With DFT (r2SCAN), we obtain for In3GaPAs3 (Cm) (-1% biaxial strain in the (001) plane) a strain energy of 1.853 meV atom⁻¹ and a direction-averaged in-plane stress σ_ip (positive for tension) of -1.111 GPa.
Calculations on ordered Sn2.5Si0.5N4 (R-3m, rhombohedral) with DFT (r2SCAN) yield an average electron effective mass of 0.14 mₑ.
Calculations on URe2 (P63/mmc) (+3% uniaxial strain along [0001], other dimensions held) with DFT (r2SCAN) yield an average DOS within approximately ±0.4 eV of the Fermi level of 1.699 states/eV per atom and a stress along the uniaxial loading direction (positive for tension) of 9.136 GPa.
With rev-vdW-DF2, we obtain for LaH2Br (R-3m, rhombohedral) (+0.75% shear deformation between [11-20] and [0001]) a directional harmonic mean hole mass ⟨1/m_h*⟩⁻¹ of 0.606 mₑ, a strain energy of 0.033 meV atom⁻¹ and a stress in shear of 0.081 GPa.
With DFT-PBEsol, we obtain for Mn2NiMg3 (P4/mmm) a cell volume per atom of 15 Å^3/atom.
With MACE-MPA-0 (machine-learned potential), we obtain for Ba4Hg2AsP3 (P1, triclinic) (ordered, space group P1, 38% unlike pairs) an E_rel (reference: Cm ordering, 44% unlike pairs) of 3.652 meV atom⁻¹.
With DFT (LDA), we obtain for TaNbO5 (Pm, monoclinic) ((001) plane strained biaxially by +0.8%) a strain energy of 2.531 meV atom⁻¹ and a direction-averaged in-plane stress σ_ip (positive for tension) of 3.795 GPa.
With DFT-PBEsol, we obtain for CoNi5Al2 (I4/mmm, tetragonal) a magnetization M of 0.3 μB/atom.
Calculations on Zr2Te (Cmcm) (+3% biaxial strain in the (010) plane, other dimensions held) with rev-vdW-DF2 yield an average DOS within approximately ±0.2 eV of the Fermi level of 0.793 states/eV per atom.
Calculations on Rb2LiAlH6 (Fm-3m, cubic) with HSE06+BSE yield a median of the optical transition energies of 5.233 eV.
With PET-OMat-S (machine-learned potential), we obtain for TaZrW2C3 (R3m, rhombohedral) a formation enthalpy of -0.2 eV atom⁻¹.
With BLYP, we obtain for SrPbZr3O8 (Cm, monoclinic) a computed band gap of 3.6 eV.
With DFT (r2SCAN), we obtain for InFeIr2 (P4/mmm, tetragonal) (ordered, space group P4/mmm, 33% unlike pairs) an average DOS within approximately ±0.4 eV of the Fermi level of 0.586 states/eV per atom, a degree of spin polarisation around E_F of 4.35 % and a max. atomic spin moment m_s of 3.214 Bohr magnetons.
With PET-OMat-S (machine-learned potential), we obtain for La3Ru2Si3 (C2/m, monoclinic) (remark: without LO-TO splitting) a top zone-centre optical mode of 418 1/cm.
Calculations on SnPb5S6 (P2/m, monoclinic) with mBEEF (remark: doubtful: it includes the strain energy of another functional's geometry) yield a formation enthalpy of -0.5 eV atom⁻¹.
Calculations on TaPt2Ni (Pmmn, orthorhombic) with DFT (r2SCAN) yield a cell volume per atom of 14 Å^3/atom.
With rVV10, we obtain for C10H7F2N3O (P-1, triclinic) (pressurized to 1 GPa) a computed band gap of 2.9 eV.
With hybrid DFT (HSE06), we obtain for Be2CdSe3 (Cc, monoclinic) a D_calc of 4.995 g/cc, an avg. NN distance r_NN of 2.292 Å, a lattice parameter a of 6.670 Å, a b lattice parameter of 11.67 Å, a unit-cell parameter c of 6.602 Å and a conventional unit cell angle β of 108.1 °.
With PET-OMat-S (machine-learned potential), we obtain for CoAu2CuSn2 (C2/m, monoclinic) a formation enthalpy of 0.0 eV atom⁻¹.
Calculations on Cr2Mo5 (C2/m, monoclinic) with DFT (r2SCAN) yield a cell volume per atom of 14 Å^3/atom.
Calculations on Ca2Cu6P5 (I4/mmm) (-2.4% biaxial strain in the (001) plane) with DFT (r2SCAN) yield an average DOS within approximately ±0.4 eV of the Fermi level of 0.190 states/eV per atom, a strain energy of 10.40 meV atom⁻¹ and a direction-averaged in-plane stress σ_ip (positive for tension) of -4.488 GPa.
With DD-r²SCANH, we obtain for Sc2S2Se (R-3m, rhombohedral) a computed band gap of 2.9 eV.
Calculations on MnFe5PtNi (Amm2, orthorhombic) with GAM yield a cell volume per atom of 13 Å^3/atom.
Calculations on TiMo4Al (C2/m, monoclinic) (+1.5% uniaxial strain parallel to [001]) with EAM (force field) yield a strain energy of 2.394 meV atom⁻¹ and a stress along the uniaxial loading direction (positive for tension) of 3.148 GPa.